Computed values

crystal & symmetry & system & method & remark & result \\
\hline
Ga3Al2P2Sb3 & R3m & - & PET-MAD-S 1.6 (machine-learned potential) & - & minimum optical phonon frequency ω_min at the Γ point (imaginary modes negative) 37.83 cm^-1; lattice thermal conductivity at 300 K, averaged over x, y and z 17.67 W/(m·K); κL perpendicular to c at 300 K 20.73 W/(m·K); average lattice thermal conductivity of the isotopically pure crystal at 300 K 17.96 W/(m·K) \\
RuPt4 & R-3m & - & r2SCAN+rVV10 & - & ΔEf 0.00 eV per atom \\
MgAgPtZn & #216 & - & r2SCAN & - & ΔEf -0.47 eV per atom \\
ZnCd4S2Se3 & R3m & +2% biaxial strain in the (0001) plane, other dimensions held & HSE06 & - & mean nearest-neighbour distance 2.577 Å; shortest center-to-vertex distance in the Cd coordination polyhedron 2.563 Å; longest Cd bond length in the first coordination shell 2.677 Å \\
Ca5VO6 & C2/m & -1% uniaxial strain along [010] & r2SCAN & not the ground state & volume per atom 12.9 A^3/atom \\
WPtAu & I4mm & - & MACE-MPA-0 (machine-learned potential) & - & single-crystal elastic constant C44 68.40 GPa; Poisson's ratio (Voigt–Reuss–Hill average) 0.358; longitudinal wave speed cL in a polycrystal 3.878 km/s; polycrystalline transverse sound velocity 1.823 km/s; Debye temperature from elastic constants 241.3 K \\
ordered In0.5Al0.5P & #115 & +0.5% biaxial strain in the (110) plane & SevenNet-l3i5 (machine-learned potential) & - & ΔE vs. the undeformed cell 0.372 meV atom⁻¹; average in-plane stress (tensile positive) 0.510 GPa \\
ordered Cd0.5Zn0.5GeO2 & #6 & - & HSE06 & - & ω_max(Γ) of the simulation cell 670.0 cm^-1 \\